Relaxed structures from a DFT study of Mg on Ga's site next to Si on Ga's site in Ga2O3 (C2/m)

They can include metastable forms and reference structures, such as a clean host or a free molecule. Learned potentials proposed many of the starting structures, and made any amorphous part.

A periodic cell (Ga66MgO102Si, charge +1, net moment 1 μB), relaxed in HSE06:
170
Lattice="-3.3664 -4.563 -11.2802 -1.3865 -12.168 5.6401 -10.8923 6.084 -5.6401" pbc="T T T"
Ga -13.576 1.517 -15.265
O -13.09 -4.568 -13.465
O -13.087 -1.517 -13.485
O -13.092 1.528 -13.495
Ga -10.202 -3.028 -12.941
Ga -10.189 0.036 -12.945
O -9.219 -4.556 -12.65
O -9.22 -1.5 -12.645
Ga -13.447 -6.082 -12.311
Ga -13.43 -3.033 -12.328
Ga -13.427 0.006 -12.335
O -5.41 -4.562 -11.662
O -11.545 -6.089 -11.587
O -11.549 -3.039 -11.642
O -11.535 0.018 -11.648
O -13.597 -7.59 -10.896
O -7.462 -6.089 -10.925
O -13.589 -4.583 -10.89
O -7.472 -3.049 -10.915
O -13.593 -1.518 -10.917
Ga -11.737 -10.657 -10.248
Ga -11.722 -7.611 -10.241
Ga -5.581 -6.091 -10.227
Ga -11.71 -4.547 -10.236
Ga -5.577 -3.048 -10.237
Ga -11.713 -1.523 -10.232
Ga -11.714 1.504 -10.224
O -9.815 -7.585 -9.883
O -3.665 -6.092 -9.911
O -9.816 -4.569 -9.92
O -9.807 -1.533 -9.906
O -9.8 1.51 -9.92
Ga -8.864 -9.127 -9.813
Ga -8.787 -6.064 -9.604
Ga -8.821 -3.053 -9.619
Ga -8.834 -0.015 -9.588
O -12.038 -12.163 -9.076
O -12.052 -9.119 -9.09
O -5.935 -7.622 -9.054
O -5.899 -4.563 -9.082
O -12.052 -3.052 -9.072
O -5.917 -1.533 -9.064
O -12.044 -0.013 -9.067
O -12.039 3.029 -9.066
O -12.035 -6.075 -8.925
O -8.433 -9.177 -7.941
O -8.317 -6.019 -7.866
O -8.388 -12.164 -7.814
O -8.419 -3.06 -7.831
O -8.37 -0.018 -7.823
Ga -5.462 -13.681 -7.286
Ga -5.438 -10.643 -7.294
Ga -11.643 -9.066 -7.313
Ga -5.44 -7.598 -7.274
Si -11.615 -6.082 -7.332
Ga -5.444 -4.563 -7.305
Ga -11.621 -3.084 -7.298
Ga -5.456 -1.522 -7.288
Ga -11.589 -0.028 -7.289
Ga -11.582 3.026 -7.287
O -10.749 -7.446 -7.086
O -10.726 -4.72 -7.06
O -4.464 -12.166 -7.001
O -10.59 -10.565 -7.047
O -4.444 -9.127 -7.008
O -4.445 -6.077 -7.019
O -4.457 -3.038 -7.009
O -10.628 -1.569 -6.992
O -10.606 1.499 -6.999
O -10.609 4.561 -7.027
Ga -8.694 -13.713 -6.686
Ga -8.653 -4.59 -6.68
Ga -2.552 -3.044 -6.692
Ga -8.707 -1.538 -6.664
Ga -8.69 1.513 -6.673
Ga -8.717 -10.72 -6.558
Mg -8.724 -7.52 -6.608
O -12.836 -6.076 -6.207
O -6.81 -13.684 -5.995
O -6.811 -10.635 -6.028
O -12.938 -9.115 -5.996
O -6.762 -7.622 -5.98
O -6.772 -4.545 -5.999
O -6.804 -1.529 -5.996
O -6.799 1.518 -6.004
O -8.866 -9.18 -5.288
O -2.701 -4.556 -5.281
O -8.867 -3.048 -5.28
O -2.665 -1.485 -5.286
O -8.853 -0.008 -5.261
O -8.85 3.043 -5.276
O -8.863 -12.189 -5.24
O -8.847 -5.993 -5.239
Ga -6.959 -12.179 -4.565
Ga -6.961 -9.105 -4.614
Ga -13.075 -7.643 -4.582
Ga -6.958 -6.086 -4.6
Ga -6.947 -3.038 -4.595
Ga -6.958 -0.005 -4.584
Ga -6.953 3.039 -4.598
O -5.051 -15.213 -4.285
O -5.05 -12.169 -4.276
O -5.044 -9.124 -4.27
O -11.159 -7.608 -4.313
O -5.039 -6.082 -4.264
O -11.194 -4.538 -4.288
O -5.025 -3.027 -4.274
O -5.038 -0.001 -4.281
O -11.18 1.521 -4.253
O -11.198 -1.508 -4.243
Ga -4.073 -13.695 -3.984
Ga -4.07 -10.643 -3.982
Ga -10.187 -9.141 -3.981
Ga -4.055 -7.604 -3.988
Ga -10.203 -6.062 -3.984
Ga -4.056 -4.559 -3.993
Ga -10.195 -3.026 -3.97
Ga -4.034 -1.51 -3.998
Ga -10.189 0.002 -3.961
Ga -10.189 3.044 -3.976
O -7.287 -10.642 -3.444
O -7.314 -7.601 -3.432
O -7.273 -4.551 -3.44
O -7.294 -1.525 -3.419
O -7.29 1.524 -3.435
O -3.605 -13.698 -2.216
O -3.616 -10.638 -2.209
O -9.752 -9.137 -2.204
O -3.592 -7.61 -2.208
O -9.757 -6.081 -2.207
O -3.587 -4.56 -2.219
O -9.737 -3.037 -2.192
O -3.58 -1.514 -2.22
O -3.593 1.514 -2.213
Ga -6.842 -10.644 -1.664
Ga -6.84 -7.601 -1.662
Ga -6.837 -4.559 -1.675
Ga -6.838 -1.518 -1.64
O -5.852 -12.168 -1.375
O -5.854 -9.123 -1.362
O -5.847 -6.079 -1.362
O -11.997 -4.558 -1.384
O -5.849 -3.041 -1.344
Ga -3.934 -12.168 -1.077
Ga -10.08 -7.611 -1.056
Ga -3.924 -6.087 -1.074
Ga -10.081 -4.567 -1.051
Ga -3.919 -3.033 -1.076
Ga -3.945 -9.123 -1.048
Ga -3.935 -0.005 -1.049
O -2.052 -9.13 -0.352
O -8.192 -7.605 -0.369
O -2.046 -6.087 -0.354
O -8.18 -4.561 -0.367
O -2.04 -3.047 -0.355
O -4.083 -4.56 0.325
O -4.063 -10.677 0.36
O -4.101 -7.602 0.372
O -10.247 -6.08 0.359
Ga -2.191 -4.555 1.049
Ga -2.203 -10.595 1.063
Ga -2.218 -7.582 1.056
O -6.419 -9.129 1.37
O -6.45 -6.098 1.358
Ga -5.434 -10.652 1.648
Ga -5.438 -7.608 1.68
O -2.485 -12.166 2.148
O -2.567 -9.1 2.221
O -2.579 -6.057 2.22
Ga -2.087 -12.169 3.959

A periodic cell (Ga66MgO102Si), relaxed in HSE06:
170
Lattice="-3.3664 -4.563 -11.2802 -1.3865 -12.168 5.6401 -10.8923 6.084 -5.6401" pbc="T T T"
Ga -13.561 1.523 -15.265
O -13.096 -4.57 -13.469
O -13.095 -1.52 -13.486
O -13.094 1.526 -13.49
Ga -10.208 -3.032 -12.943
Ga -10.204 0.026 -12.94
O -9.222 -4.557 -12.654
O -9.229 -1.507 -12.651
Ga -13.451 -6.086 -12.31
Ga -13.444 -3.036 -12.328
Ga -13.439 0.002 -12.331
O -5.404 -4.557 -11.666
O -11.546 -6.087 -11.593
O -11.556 -3.042 -11.646
O -11.553 0.003 -11.642
O -13.587 -7.589 -10.896
O -7.459 -6.079 -10.926
O -13.594 -4.583 -10.89
O -7.472 -3.049 -10.915
O -13.603 -1.525 -10.915
Ga -11.713 -10.656 -10.242
Ga -11.696 -7.622 -10.243
Ga -5.57 -6.082 -10.229
Ga -11.714 -4.551 -10.239
Ga -5.572 -3.035 -10.245
Ga -11.717 -1.523 -10.236
Ga -11.712 1.502 -10.226
O -9.802 -7.599 -9.902
O -3.65 -6.082 -9.92
O -9.82 -4.57 -9.926
O -9.807 -1.531 -9.91
O -9.809 1.507 -9.897
Ga -8.811 -9.136 -9.616
Ga -8.797 -6.076 -9.613
Ga -8.823 -3.055 -9.624
Ga -8.814 -0.012 -9.619
O -12.047 -12.169 -9.077
O -12.051 -9.121 -9.088
O -5.893 -7.598 -9.064
O -5.884 -4.551 -9.086
O -12.052 -3.053 -9.075
O -5.914 -1.522 -9.075
O -12.056 -0.015 -9.068
O -12.048 3.026 -9.065
O -12.036 -6.073 -8.927
O -8.358 -9.166 -7.874
O -8.302 -6.014 -7.882
O -8.378 -12.167 -7.84
O -8.423 -3.065 -7.834
O -8.373 -0.021 -7.837
Ga -5.456 -13.684 -7.289
Ga -5.458 -10.642 -7.292
Ga -11.613 -9.078 -7.312
Ga -5.461 -7.601 -7.275
Si -11.616 -6.084 -7.333
Ga -5.438 -4.56 -7.307
Ga -11.616 -3.086 -7.303
Ga -5.454 -1.52 -7.301
Ga -11.595 -0.029 -7.293
Ga -11.589 3.024 -7.287
O -10.757 -7.441 -7.079
O -10.725 -4.721 -7.064
O -4.465 -12.166 -7.002
O -10.631 -10.6 -7.01
O -4.456 -9.129 -7.009
O -4.45 -6.079 -7.019
O -4.452 -3.033 -7.012
O -10.627 -1.569 -7
O -10.611 1.497 -7.001
O -10.608 4.557 -7.029
Ga -8.7 -13.68 -6.685
Ga -8.694 -10.611 -6.697
Mg -8.686 -7.584 -6.681
Ga -8.648 -4.606 -6.685
Ga -2.545 -3.042 -6.691
Ga -8.705 -1.54 -6.675
Ga -8.694 1.507 -6.682
O -12.838 -6.064 -6.205
O -6.804 -13.692 -6.003
O -6.795 -10.659 -6.001
O -12.936 -9.113 -5.998
O -6.766 -4.537 -6.003
O -6.801 -1.528 -6.005
O -6.802 1.512 -6.005
O -6.738 -7.597 -5.946
O -8.86 -12.18 -5.274
O -8.854 -9.174 -5.259
O -8.839 -6.006 -5.257
O -2.703 -4.553 -5.276
O -8.861 -3.052 -5.285
O -2.664 -1.483 -5.282
O -8.855 -0.012 -5.268
O -8.854 3.038 -5.276
Ga -6.974 -12.157 -4.595
Ga -6.977 -9.106 -4.61
Ga -13.073 -7.65 -4.582
Ga -6.956 -6.095 -4.601
Ga -6.944 -3.046 -4.598
Ga -6.958 -0.007 -4.593
Ga -6.961 3.038 -4.596
O -5.04 -15.209 -4.286
O -5.053 -12.17 -4.27
O -5.05 -9.121 -4.258
O -11.164 -7.615 -4.306
O -5.034 -6.073 -4.255
O -11.184 -4.55 -4.293
O -5.021 -3.024 -4.276
O -11.183 -1.521 -4.257
O -5.037 0 -4.278
O -11.181 1.519 -4.261
Ga -4.066 -13.688 -3.985
Ga -4.079 -10.642 -3.983
Ga -10.181 -9.148 -3.983
Ga -4.063 -7.601 -3.979
Ga -10.189 -6.077 -3.999
Ga -4.05 -4.554 -3.976
Ga -10.186 -3.037 -3.974
Ga -4.031 -1.508 -3.989
Ga -10.195 0 -3.966
Ga -10.197 3.042 -3.978
O -7.291 -10.643 -3.432
O -7.317 -7.599 -3.419
O -7.268 -4.554 -3.436
O -7.296 -1.526 -3.428
O -7.296 1.517 -3.438
O -3.605 -13.693 -2.213
O -3.618 -10.635 -2.209
O -9.757 -9.14 -2.2
O -3.594 -7.603 -2.201
O -9.758 -6.088 -2.214
O -3.592 -4.554 -2.201
O -9.736 -3.039 -2.194
O -3.583 -1.513 -2.212
O -3.6 1.525 -2.209
Ga -6.841 -10.646 -1.661
Ga -6.839 -7.603 -1.657
Ga -6.824 -4.561 -1.663
Ga -6.841 -1.518 -1.648
O -5.851 -12.168 -1.367
O -5.853 -9.126 -1.355
O -5.844 -6.085 -1.369
O -11.989 -4.561 -1.385
O -5.848 -3.034 -1.361
Ga -3.935 -12.165 -1.074
Ga -10.078 -7.613 -1.055
Ga -10.072 -4.572 -1.054
Ga -3.943 -9.117 -1.048
Ga -3.933 -6.077 -1.044
Ga -3.93 -3.035 -1.043
Ga -3.934 0.003 -1.048
O -2.046 -9.135 -0.356
O -8.192 -7.611 -0.368
O -2.046 -6.091 -0.357
O -8.183 -4.562 -0.376
O -2.041 -3.043 -0.356
O -4.063 -10.677 0.363
O -4.096 -7.613 0.371
O -10.236 -6.08 0.357
O -4.096 -4.56 0.362
Ga -2.195 -10.605 1.055
Ga -2.207 -7.589 1.054
Ga -2.211 -4.554 1.062
O -6.442 -6.091 1.341
O -6.427 -9.133 1.363
Ga -5.434 -10.648 1.652
Ga -5.451 -7.603 1.663
O -2.484 -12.17 2.147
O -2.549 -9.112 2.215
O -2.535 -6.081 2.21
Ga -2.081 -12.17 3.956

A periodic cell (Ga66MgO102Si, charge +1, net moment 1 μB), relaxed in DD-r2SCAN (26.5% exact exchange):
170
Lattice="-3.3153 -4.5262 -11.2031 -1.3831 -12.0698 5.6015 -10.7797 6.0349 -5.6015" pbc="T T T"
Ga -13.417 1.505 -15.161
O -12.936 -4.531 -13.375
O -12.933 -1.504 -13.394
O -12.937 1.516 -13.404
Ga -10.089 -3.004 -12.854
Ga -10.077 0.034 -12.857
O -9.109 -4.52 -12.568
O -9.11 -1.489 -12.563
Ga -13.278 0.007 -12.251
Ga -13.297 -6.032 -12.227
Ga -13.281 -3.008 -12.244
O -5.337 -4.526 -11.58
O -11.418 -3.015 -11.56
O -11.405 0.017 -11.566
O -11.415 -6.039 -11.506
O -7.376 -6.04 -10.857
O -13.453 -7.528 -10.825
O -13.445 -4.545 -10.819
O -7.385 -3.025 -10.846
O -13.449 -1.505 -10.847
Ga -11.611 -10.572 -10.178
Ga -11.597 -7.547 -10.17
Ga -5.512 -6.042 -10.16
Ga -11.583 -4.509 -10.167
Ga -5.509 -3.023 -10.17
Ga -11.587 -1.51 -10.164
Ga -11.587 1.494 -10.156
Ga -8.765 -9.052 -9.757
O -9.708 -7.522 -9.814
O -3.616 -6.043 -9.842
O -9.708 -4.531 -9.849
O -9.7 -1.519 -9.837
O -9.692 1.499 -9.85
Ga -8.716 -3.027 -9.554
Ga -8.682 -6.014 -9.54
Ga -8.729 -0.013 -9.524
O -11.918 -12.066 -9.014
O -11.929 -9.045 -9.028
O -5.872 -7.561 -8.994
O -5.836 -4.526 -9.022
O -11.929 -3.026 -9.01
O -5.854 -1.521 -9.004
O -11.923 -0.011 -9.006
O -11.917 3.007 -9.006
O -11.911 -6.024 -8.864
O -8.33 -9.1 -7.894
O -8.287 -12.066 -7.764
O -8.218 -5.967 -7.814
O -8.318 -3.033 -7.779
O -8.268 -0.016 -7.772
Ga -11.523 -8.998 -7.264
Si -11.491 -6.033 -7.28
Ga -5.387 -4.525 -7.257
Ga -5.403 -13.571 -7.239
Ga -5.378 -10.557 -7.246
Ga -5.38 -7.535 -7.227
Ga -11.5 -3.055 -7.249
Ga -5.398 -1.509 -7.241
Ga -11.472 -0.024 -7.241
Ga -11.465 3.004 -7.24
O -4.407 -12.068 -6.957
O -10.476 -10.485 -7.005
O -4.389 -9.053 -6.964
O -10.631 -7.391 -7.04
O -4.39 -6.026 -6.975
O -10.606 -4.678 -7.012
O -4.401 -3.013 -6.965
O -10.491 1.489 -6.955
O -10.494 4.526 -6.982
O -10.512 -1.552 -6.948
Ga -8.599 -13.603 -6.642
Mg -8.628 -7.457 -6.564
Ga -8.565 -4.549 -6.634
Ga -2.515 -3.019 -6.647
Ga -8.61 -1.523 -6.62
Ga -8.595 1.503 -6.628
Ga -8.625 -10.636 -6.515
O -12.7 -6.025 -6.156
O -6.733 -13.573 -5.953
O -6.736 -10.549 -5.987
O -12.803 -9.042 -5.953
O -6.697 -4.506 -5.956
O -6.727 -1.515 -5.953
O -6.722 1.507 -5.961
O -6.685 -7.559 -5.937
O -8.777 -9.106 -5.259
O -2.634 -1.472 -5.255
O -8.774 -12.092 -5.209
O -8.758 -5.942 -5.208
O -2.669 -4.518 -5.25
O -8.778 -3.022 -5.249
O -8.763 -0.007 -5.23
O -8.76 3.019 -5.245
Ga -6.891 -9.031 -4.585
Ga -12.945 -7.578 -4.554
Ga -6.887 -6.036 -4.572
Ga -6.877 -3.014 -4.566
Ga -6.886 -0.004 -4.555
Ga -6.881 3.015 -4.568
Ga -6.889 -12.081 -4.537
O -4.998 -15.091 -4.254
O -11.049 -7.544 -4.281
O -11.083 -4.501 -4.256
O -4.985 0 -4.251
O -4.999 -12.071 -4.245
O -4.993 -9.05 -4.24
O -4.988 -6.032 -4.234
O -4.973 -3.002 -4.243
O -11.087 -1.496 -4.212
O -11.069 1.509 -4.222
Ga -4.025 -13.584 -3.957
Ga -4.021 -10.557 -3.956
Ga -10.079 -9.065 -3.955
Ga -4.008 -7.543 -3.962
Ga -10.095 -6.013 -3.954
Ga -4.007 -4.522 -3.968
Ga -3.985 -1.497 -3.972
Ga -10.087 -3.001 -3.942
Ga -10.081 0.003 -3.935
Ga -10.081 3.019 -3.95
O -7.222 -10.556 -3.422
O -7.248 -7.539 -3.41
O -7.208 -4.514 -3.418
O -7.228 -1.513 -3.397
O -7.224 1.511 -3.413
O -3.559 -13.586 -2.202
O -3.569 -10.552 -2.196
O -9.648 -9.062 -2.191
O -3.547 -7.549 -2.196
O -9.651 -6.031 -2.191
O -3.542 -4.523 -2.207
O -9.632 -3.012 -2.177
O -3.535 -1.501 -2.207
O -3.548 1.502 -2.201
Ga -6.78 -10.557 -1.656
Ga -6.778 -7.539 -1.652
Ga -6.777 -4.523 -1.666
Ga -6.777 -1.507 -1.631
O -5.793 -12.069 -1.371
O -5.795 -9.049 -1.357
O -5.788 -6.029 -1.356
O -11.879 -4.52 -1.378
O -5.79 -3.017 -1.339
Ga -3.895 -12.069 -1.07
Ga -3.883 -6.038 -1.069
Ga -3.878 -3.008 -1.072
Ga -3.904 -9.049 -1.042
Ga -9.982 -7.549 -1.048
Ga -9.983 -4.529 -1.042
Ga -3.895 -0.005 -1.044
O -8.111 -7.543 -0.364
O -8.099 -4.523 -0.361
O -2.018 -3.022 -0.352
O -2.029 -9.055 -0.348
O -2.023 -6.037 -0.35
O -4.046 -4.523 0.316
O -4.028 -10.59 0.351
O -4.065 -7.54 0.363
O -10.154 -6.03 0.353
Ga -2.2 -7.52 1.047
Ga -2.174 -4.518 1.039
Ga -2.185 -10.511 1.052
O -6.363 -9.055 1.361
O -6.395 -6.05 1.351
Ga -5.381 -10.566 1.634
Ga -5.384 -7.546 1.666
O -2.473 -12.067 2.133
O -2.554 -9.027 2.203
O -2.568 -6.008 2.204
Ga -2.08 -12.069 3.93

A periodic cell (Ga66MgO102Si), relaxed in DD-r2SCAN (26.5% exact exchange):
170
Lattice="-3.3153 -4.5262 -11.2031 -1.3831 -12.0698 5.6015 -10.7797 6.0349 -5.6015" pbc="T T T"
Ga -13.402 1.511 -15.16
O -12.941 -4.532 -13.377
O -12.941 -1.507 -13.394
O -12.939 1.514 -13.398
Ga -10.094 -3.008 -12.855
Ga -10.09 0.025 -12.852
O -9.111 -4.521 -12.57
O -9.117 -1.496 -12.567
Ga -13.3 -6.035 -12.225
Ga -13.295 -3.011 -12.243
Ga -13.29 0.002 -12.246
O -5.331 -4.52 -11.582
O -11.425 -3.017 -11.562
O -11.422 0.003 -11.559
O -11.415 -6.037 -11.511
O -7.371 -6.029 -10.855
O -13.443 -7.526 -10.823
O -13.45 -4.544 -10.818
O -7.384 -3.023 -10.845
O -13.459 -1.512 -10.843
Ga -11.586 -10.568 -10.172
Ga -11.569 -7.559 -10.17
Ga -5.501 -6.032 -10.161
Ga -11.586 -4.513 -10.169
Ga -5.503 -3.011 -10.176
Ga -11.59 -1.51 -10.166
Ga -11.586 1.492 -10.157
O -9.71 -4.533 -9.853
O -9.693 -7.536 -9.831
O -3.601 -6.032 -9.85
O -9.699 -1.517 -9.84
O -9.702 1.497 -9.827
Ga -8.705 -9.06 -9.551
Ga -8.716 -3.029 -9.558
Ga -8.709 -0.01 -9.554
Ga -8.691 -6.027 -9.548
O -11.925 -12.07 -9.014
O -11.927 -9.046 -9.023
O -5.83 -7.536 -9.004
O -5.821 -4.513 -9.024
O -11.928 -3.027 -9.012
O -5.851 -1.509 -9.013
O -11.934 -0.013 -9.006
O -11.926 3.004 -9.004
O -11.91 -6.022 -8.865
O -8.275 -12.069 -7.787
O -8.252 -9.095 -7.821
O -8.201 -5.962 -7.828
O -8.321 -3.038 -7.781
O -8.271 -0.019 -7.785
Ga -11.491 -9.007 -7.26
Si -11.491 -6.033 -7.28
Ga -5.381 -4.523 -7.258
Ga -11.494 -3.056 -7.253
Ga -5.395 -1.507 -7.252
Ga -5.397 -13.572 -7.241
Ga -5.4 -10.555 -7.244
Ga -5.404 -7.539 -7.228
Ga -11.477 -0.025 -7.244
Ga -11.471 3.002 -7.239
O -4.408 -12.067 -6.957
O -10.514 -10.518 -6.964
O -4.401 -9.054 -6.964
O -10.638 -7.384 -7.03
O -4.395 -6.03 -6.974
O -10.604 -4.678 -7.015
O -4.396 -3.009 -6.967
O -10.511 -1.551 -6.954
O -10.496 1.487 -6.956
O -10.494 4.522 -6.983
Ga -8.603 -13.57 -6.639
Ga -8.598 -10.527 -6.65
Mg -8.59 -7.524 -6.637
Ga -8.559 -4.566 -6.637
Ga -2.508 -3.017 -6.645
Ga -8.608 -1.525 -6.63
Ga -8.599 1.497 -6.636
O -12.702 -6.013 -6.154
O -6.727 -13.581 -5.959
O -6.717 -10.573 -5.955
O -12.8 -9.04 -5.954
O -6.691 -4.499 -5.957
O -6.725 -1.514 -5.961
O -6.725 1.501 -5.961
O -6.662 -7.535 -5.902
O -8.771 -3.027 -5.253
O -2.632 -1.47 -5.25
O -8.77 -12.081 -5.243
O -8.765 -9.101 -5.227
O -8.75 -5.956 -5.224
O -2.672 -4.516 -5.244
O -8.765 -0.011 -5.236
O -8.763 3.015 -5.243
Ga -6.902 -12.058 -4.564
Ga -6.905 -9.032 -4.579
Ga -12.943 -7.586 -4.552
Ga -6.886 -6.044 -4.571
Ga -6.873 -3.021 -4.567
Ga -6.886 -0.006 -4.562
Ga -6.888 3.014 -4.565
O -4.987 -15.086 -4.253
O -11.054 -7.552 -4.272
O -11.072 -4.513 -4.26
O -5.001 -12.072 -4.238
O -4.999 -9.047 -4.226
O -4.983 -6.022 -4.223
O -4.969 -2.999 -4.244
O -11.072 -1.509 -4.225
O -4.984 0.001 -4.246
O -11.07 1.507 -4.23
Ga -4.017 -13.577 -3.957
Ga -4.03 -10.556 -3.956
Ga -10.074 -9.072 -3.955
Ga -4.014 -7.539 -3.952
Ga -10.08 -6.028 -3.968
Ga -3.982 -1.496 -3.962
Ga -10.089 3.018 -3.95
Ga -4.002 -4.517 -3.949
Ga -10.077 -3.013 -3.945
Ga -10.087 0 -3.939
O -7.224 -10.557 -3.408
O -7.25 -7.537 -3.396
O -7.203 -4.517 -3.411
O -7.23 -1.513 -3.404
O -7.229 1.506 -3.415
O -3.558 -13.582 -2.198
O -3.571 -10.549 -2.196
O -9.652 -9.064 -2.185
O -3.548 -7.541 -2.188
O -9.653 -6.037 -2.197
O -3.547 -4.517 -2.187
O -9.632 -3.013 -2.178
O -3.537 -1.501 -2.198
O -3.553 1.512 -2.196
Ga -6.778 -10.559 -1.65
Ga -6.762 -4.525 -1.651
Ga -6.776 -7.542 -1.646
Ga -6.78 -1.506 -1.637
O -5.791 -12.069 -1.361
O -5.784 -6.036 -1.362
O -11.871 -4.522 -1.377
O -5.789 -3.009 -1.355
O -5.792 -9.052 -1.349
Ga -3.895 -12.065 -1.066
Ga -3.901 -9.043 -1.042
Ga -9.98 -7.55 -1.046
Ga -3.892 -6.028 -1.037
Ga -9.973 -4.533 -1.044
Ga -3.89 -3.01 -1.037
Ga -3.894 0.003 -1.041
O -2.022 -9.06 -0.352
O -8.111 -7.548 -0.362
O -2.023 -6.041 -0.352
O -8.102 -4.524 -0.368
O -2.018 -3.017 -0.351
O -4.027 -10.59 0.355
O -4.06 -7.551 0.363
O -10.142 -6.029 0.352
O -4.06 -4.522 0.355
Ga -2.176 -10.521 1.045
Ga -2.189 -7.528 1.045
Ga -2.193 -4.518 1.052
O -6.384 -6.04 1.336
O -6.37 -9.058 1.356
Ga -5.38 -10.561 1.64
Ga -5.396 -7.54 1.652
O -2.472 -12.071 2.134
O -2.536 -9.039 2.199
O -2.522 -6.032 2.194
Ga -2.073 -12.07 3.929

A periodic cell (Ga66MgO102Si), relaxed in r2SCAN:
170
Lattice="-3.3555 -4.5596 -11.2827 -1.3864 -12.1589 5.6413 -10.8701 6.0794 -5.6413" pbc="T T T"
Ga -13.525 1.522 -15.265
O -13.049 -4.566 -13.471
O -13.049 -1.518 -13.488
O -13.047 1.525 -13.492
Ga -10.189 -3.03 -12.949
Ga -10.185 0.026 -12.946
O -9.197 -4.553 -12.662
O -9.204 -1.506 -12.659
Ga -13.419 -6.08 -12.313
Ga -13.413 -3.033 -12.331
Ga -13.409 0.003 -12.334
O -5.386 -4.553 -11.662
O -11.517 -6.081 -11.59
O -11.527 -3.039 -11.642
O -11.524 0.003 -11.639
O -13.561 -7.582 -10.902
O -7.443 -6.073 -10.934
O -13.568 -4.578 -10.897
O -7.456 -3.045 -10.925
O -13.577 -1.523 -10.922
Ga -11.687 -10.646 -10.243
Ga -11.67 -7.614 -10.241
Ga -5.556 -6.076 -10.232
Ga -11.688 -4.547 -10.239
Ga -5.559 -3.033 -10.247
Ga -11.692 -1.521 -10.237
Ga -11.688 1.503 -10.228
O -9.779 -7.592 -9.899
O -3.641 -6.077 -9.918
O -9.797 -4.566 -9.922
O -9.786 -1.528 -9.908
O -9.789 1.508 -9.894
Ga -8.784 -9.129 -9.615
Ga -8.77 -6.071 -9.612
Ga -8.797 -3.051 -9.625
Ga -8.788 -0.009 -9.619
O -12.038 -12.159 -9.079
O -12.038 -9.113 -9.088
O -5.895 -7.592 -9.067
O -5.887 -4.546 -9.089
O -12.04 -3.049 -9.076
O -5.918 -1.521 -9.077
O -12.047 -0.013 -9.071
O -12.039 3.027 -9.069
O -12.019 -6.068 -8.927
O -8.321 -9.158 -7.874
O -8.268 -6.01 -7.882
O -8.34 -12.158 -7.843
O -8.387 -3.06 -7.837
O -8.336 -0.019 -7.84
Ga -5.448 -13.672 -7.295
Ga -5.45 -10.633 -7.297
Ga -11.589 -9.072 -7.314
Ga -5.455 -7.595 -7.279
Si -11.59 -6.079 -7.333
Ga -5.432 -4.557 -7.311
Ga -11.592 -3.079 -7.307
Ga -5.446 -1.518 -7.306
Ga -11.576 -0.026 -7.298
Ga -11.569 3.024 -7.293
O -10.727 -7.436 -7.081
O -10.695 -4.715 -7.067
O -4.452 -12.156 -7.008
O -10.604 -10.594 -7.016
O -4.444 -9.121 -7.015
O -4.438 -6.074 -7.026
O -4.44 -3.031 -7.019
O -10.601 -1.563 -7.006
O -10.586 1.498 -7.008
O -10.584 4.555 -7.035
Ga -8.679 -13.67 -6.688
Ga -8.673 -10.605 -6.699
Mg -8.668 -7.579 -6.683
Ga -8.634 -4.6 -6.687
Ga -2.536 -3.039 -6.693
Ga -8.683 -1.537 -6.678
Ga -8.674 1.508 -6.684
O -12.808 -6.059 -6.195
O -6.786 -13.68 -5.999
O -6.777 -10.649 -5.996
O -12.905 -9.107 -5.994
O -6.751 -4.534 -5.998
O -6.784 -1.526 -6
O -6.784 1.512 -6.001
O -6.725 -7.59 -5.944
O -8.845 -12.168 -5.283
O -8.84 -9.163 -5.268
O -8.825 -6.005 -5.265
O -2.699 -4.549 -5.283
O -8.846 -3.051 -5.293
O -2.66 -1.481 -5.29
O -8.84 -0.011 -5.276
O -8.838 3.037 -5.283
Ga -6.962 -12.148 -4.596
Ga -6.965 -9.099 -4.611
Ga -13.047 -7.641 -4.584
Ga -6.944 -6.089 -4.603
Ga -6.932 -3.043 -4.598
Ga -6.945 -0.006 -4.593
Ga -6.947 3.036 -4.597
O -5.031 -15.197 -4.282
O -5.045 -12.161 -4.266
O -5.044 -9.113 -4.254
O -11.144 -7.607 -4.3
O -5.026 -6.067 -4.251
O -11.162 -4.547 -4.288
O -5.013 -3.022 -4.272
O -11.162 -1.519 -4.253
O -5.028 0.001 -4.274
O -11.161 1.518 -4.258
Ga -4.053 -13.677 -3.984
Ga -4.067 -10.633 -3.982
Ga -10.155 -9.14 -3.981
Ga -4.05 -7.595 -3.978
Ga -10.161 -6.072 -3.994
Ga -4.037 -4.551 -3.975
Ga -10.161 -3.035 -3.971
Ga -4.018 -1.507 -3.988
Ga -10.17 0 -3.964
Ga -10.172 3.04 -3.976
O -7.294 -10.635 -3.433
O -7.32 -7.593 -3.421
O -7.272 -4.55 -3.436
O -7.299 -1.524 -3.429
O -7.299 1.517 -3.439
O -3.58 -13.682 -2.214
O -3.593 -10.627 -2.211
O -9.72 -9.131 -2.2
O -3.569 -7.597 -2.203
O -9.721 -6.082 -2.212
O -3.568 -4.551 -2.202
O -9.7 -3.036 -2.194
O -3.558 -1.512 -2.213
O -3.574 1.523 -2.211
Ga -6.833 -10.637 -1.665
Ga -6.831 -7.597 -1.661
Ga -6.816 -4.558 -1.666
Ga -6.833 -1.516 -1.651
O -5.838 -12.158 -1.373
O -5.84 -9.119 -1.361
O -5.831 -6.08 -1.375
O -11.964 -4.556 -1.39
O -5.835 -3.031 -1.367
Ga -3.926 -12.155 -1.075
Ga -10.058 -7.606 -1.055
Ga -10.051 -4.566 -1.052
Ga -3.933 -9.11 -1.05
Ga -3.924 -6.073 -1.045
Ga -3.921 -3.033 -1.044
Ga -3.925 0.003 -1.05
O -2.037 -9.127 -0.352
O -8.173 -7.604 -0.362
O -2.039 -6.085 -0.351
O -8.164 -4.558 -0.368
O -2.033 -3.039 -0.351
O -4.058 -10.668 0.355
O -4.091 -7.606 0.363
O -10.22 -6.074 0.353
O -4.092 -4.556 0.356
Ga -2.191 -10.599 1.053
Ga -2.204 -7.584 1.054
Ga -2.208 -4.551 1.062
O -6.431 -6.086 1.347
O -6.417 -9.126 1.367
Ga -5.419 -10.64 1.654
Ga -5.435 -7.597 1.665
O -2.498 -12.16 2.148
O -2.562 -9.106 2.214
O -2.548 -6.076 2.21
Ga -2.084 -12.159 3.955
